Simulation summary

crystal & symmetry & method & positron lifetime in the defect-free lattice [ps] \\
\hline
Na3YBr6 & Fddd & two-component LDA & 288 \\